Calculated properties

| Formula | Case | Method | Remark | Result |
|---|---|---|---|---|
| α-cristobalite SiO₂(101) with 4.9 Q3 silanols (single Si-OH) per nm² | reaction O-Sb(OEt)2* + H2S → O-Sb(OEt)(SH)* + EtOH (co-reactant's ligand exchange; following O-H* + Sb(OEt)3 → O-Sb(OEt)2* + EtOH; the grafted Sb is bonded to one O of the surface), surface supercell of 1.63 nm² | ωB97M-V//r2SCAN+rVV10 with a CCSD(T) cluster correction | r2SCAN+rVV10 missed its lab check on barriers | forward reaction barrier from the adsorbed state 0.57 eV; transition state energy with respect to the isolated reactants 0.16 eV; reverse activation barrier measured from the adsorbed final state 0.06 eV; overall reaction barrier, maximum energy rise from any state to a subsequent state, including product desorption 0.57 eV |
| hydrogen-passivated Ge(100)-2×1 surface with one hydrogen atom on each dimer atom | etch step (*Ge)2(*GeH)GeCl + HCl(g) → (*Ge)(*GeH)GeCl2 + *GeH (HCl breaking the Ge-Ge back bond), in-plane cell area of 1.28 nm² | HSE06-D3(BJ)//r2SCAN+rVV10 | r2SCAN+rVV10 missed its lab check on barriers | ΔE‡ relative to the adsorbed reactants 1.65 eV; barrier height relative to the separated reactants 1.32 eV; backward activation energy Ea,b 1.12 eV; overall energy barrier (largest rise from any state to a later one) 1.65 eV |